Calculated properties

With DFT (r2SCAN), we obtain for a C dangling-bond center (C occupying an outermost-layer Si site, three back bonds to C) near the interface in model 4 of SiO2 on the (0001) and (000-1) faces of 4H-SiC (0.9 Å into the 4H-SiC from interface 1, the Si face, (0001), of 4H-SiC against SiO2, total charge +1, reaction: C-H → bare C + H in a nearby bond) (remark: one path at one site in one model; the bonds that change differ from those named; only H's modes are counted; the same calculation in HSE06 missed its lab check) a change in forward barrier height due to zero-point energy, for hydrogen of -0.134 eV, a ZPE correction to Ea,fwd with D in place of H of -0.095 eV, a zero-point contribution to the barrier of the back reaction with hydrogen of -0.073 eV, a zero-point energy correction to the reverse barrier for deuterium of -0.052 eV, a zero-point energy correction to the reaction energy, with hydrogen of -0.061 eV and a change in reaction energy due to zero-point energy, deuterated of -0.043 eV.